r2SCAN+rVV10 predicts that the chalcopyrite MgGeAs2(101)/tetragonal AgGaSe2(101) heterojunction, fit 2 (remark: this method missed its lab check) has a valence band lineup (MgGeAs2 measured from AgGaSe2) of 0.23 eV and a conduction band lineup (MgGeAs2 measured from AgGaSe2) of 0.63 eV.

r2SCAN+rVV10 predicts that rhombohedral ZnPdF6(11-20) deposited on monoclinic Y2GeO5(110) has an interfacial work of separation of 1.40 J/m², a minimum interfacial distance of 1.90 Å and a dipole-induced potential shift at the interface of 1.41 eV.

r2SCAN+rVV10 gives HfO2(010) (Pbca) deposited on hexagonal AlN(11-20) an interfacial work of separation of 4.76 J/m², a minimum interfacial distance of 1.77 Å and a dipole-induced potential shift at the interface of 0.73 eV.

HSE predicts that In in place of Si at the interface of C54-TiSi2(311) on Si(111) (1.3×10¹⁴ per cm²) (remark: the contact is strongly strained; the reference site may not be converged; an idealized interface; the same calculation in r2SCAN failed its lab check) has a segregation energy from bulk Si of -1.48 eV, an interface segregation energy relative to bulk C54-TiSi2 of -1.19 eV and a ΔE(Si → C54-TiSi2) for the dopant, bulk to bulk of -0.29 eV.

r2SCAN+rVV10 gives cubic MgAg(110) deposited on β-BaB2O4(11-20) (remark: this method failed a lab check: work of separation) an interfacial work of separation of 0.70 J/m².

HSE06+SOC predicts that the Ge0.1875Si0.8125/Ge0.9375Si0.0625 interface on a (001) Si0.4375Ge0.5625 substrate has a conduction band lineup (Ge0.9375Si0.0625 measured from Ge0.1875Si0.8125) of 0.557 eV, a valence band lineup (Ge0.1875Si0.8125 measured from Ge0.9375Si0.0625) of -0.600 eV, a calculated Eg(Si0.8125Ge0.1875) of 0.806 eV and a calculated Eg(Si0.0625Ge0.9375) of 0.763 eV.

r2SCAN+rVV10 with HSE06 band edges gives a cubic ScB12(110)/cubic Rb2SnCl6(110) Schottky contact (remark: this method failed a lab check: a barrier's change between two metals on one substrate) an n-type Schottky barrier of 0.49 eV and a p-type Schottky barrier of 3.28 eV.

HSE06+SOC predicts that the Zn0.5Cd0.5S0.375Se0.625/Zn0.625Cd0.1875Mg0.1875Se interface on a (001) GaAs substrate has a conduction band lineup (Zn0.625Cd0.1875Mg0.1875Se measured from Zn0.5Cd0.5S0.375Se0.625) of 0.307 eV, a valence band lineup (Zn0.5Cd0.5S0.375Se0.625 measured from Zn0.625Cd0.1875Mg0.1875Se) of -0.018 eV, a calculated Eg(Zn0.5Cd0.5S0.375Se0.625) of 1.967 eV and a calculated Eg(Zn0.625Cd0.1875Mg0.1875Se) of 2.256 eV.

r2SCAN+rVV10 predicts that Fm-3m GeTe(110) on R-3c AlF3(10-14) has an interfacial work of separation of 0.32 J/m², a minimum interfacial distance of 2.57 Å and a dipole-induced potential shift at the interface of -1.66 eV.

r2SCAN+rVV10 gives cubic SnF3(111) deposited on cubic Mg2Sn(111) an interfacial work of separation of 1.12 J/m², a minimum interfacial distance of 1.93 Å and a dipole-induced potential shift at the interface of 0.03 eV.

r²SCAN gives Pd5B2 on AlN(10-10) an interface energy E_int of 1.95 J/m².

r²SCAN gives antimony impurity on the Si site at a graded Si(001)/SiO2 interface (incorporated dose: 0.84x10^14 at/cm2) (remark: a nearly equal site gives another shift; an idealized interface; this method failed its lab check) a segregation energy from bulk Si of 0.01 eV.

dielectric-dependent PBE0 gives amorphous Mg0.7Si0.3O0.95N0.24 on GaN (remark: a learned potential made the glass) a calculated forbidden gap width of the dielectric of 5.380 eV.

a dielectric-dependent hybrid+SOC gives the Pb0.5Sr0.5ZrO3/PbHfO3 interface on a (001) Pb0.5Sr0.5ZrO3 substrate a valence band lineup (Pb0.5Sr0.5ZrO3 measured from PbHfO3) of 0.042 eV, a calculated Eg(Sr0.5Pb0.5ZrO3) of 4.310 eV and a calculated Eg(PbHfO3) of 3.394 eV.

r²SCAN gives a Nb3Te/AlSb(001) stack an interface energy E_int of 0.41 J/m².

r2SCAN+rVV10 with HSE06 band edges gives the tetragonal InGaAs2(100) [zincblende (110)]/cubic Sc4C3(110) heterojunction a valence band lineup (InGaAs2 measured from Sc4C3) of -0.84 eV and a conduction band lineup (InGaAs2 measured from Sc4C3) of -1.26 eV.

r2SCAN with HSE06 band edges predicts that a ScNiGa2/AlAs(001) stack (remark: this method failed its lab check) has an n-type Schottky barrier of 0.59 eV and a p-type Schottky barrier of 1.40 eV.

r2SCAN+rVV10 with HSE06 band edges gives the hexagonal ZnO(10-10)/cubic K2Se(111) heterojunction a valence band lineup (ZnO measured from K2Se) of -1.09 eV and a conduction band lineup (ZnO measured from K2Se) of -1.53 eV.

r2SCAN with HSE06's opening predicts that a-SiO2/largely crystalline HfO2 with a layer of (Be,Ti)Ox, Be:Ti = 75:25 (remark: a learned potential made the glass) has a calculated slab bandgap of 4.450 eV.

r²SCAN gives Ca3Ru on amorphous ZrO2 (remark: a learned potential made the glass; this method failed a lab check: effective work function on HfO₂) a WF_eff of 3.497 eV.

HSE06+SOC gives the CdTe/Mg0.4375Hg0.5625Te interface on a (110) CdTe substrate a conduction band lineup (Mg0.4375Hg0.5625Te measured from CdTe) of -0.295 eV, a valence band lineup (CdTe measured from Mg0.4375Hg0.5625Te) of -0.010 eV, a calculated Eg(CdTe) of 1.266 eV and a calculated Eg(Hg0.5625Mg0.4375Te) of 0.961 eV.

dielectric-dependent PBE0 gives an Er2Ti2O7/GaN stack (remark: a learned potential made the glass; 4f levels left out) a calculated forbidden gap width of the dielectric of 5.364 eV.

r²SCAN predicts that a NiGa/3C-SiC(001) stack has an interface energy E_int of 1.11 J/m².

r2SCAN+rVV10 predicts that a bilayer with SnS on top of HfSeS has a binding energy between the layers of 16.69 meV/Å^2, an interlayer distance d of 3.276 Å and an interface dipole (ID) of -0.23 eV.